Computed values

We ran DFT-HSE06 on monoclinic KNpCl5 (C2/c) and found that its computed bandgap energy is 3.33 eV.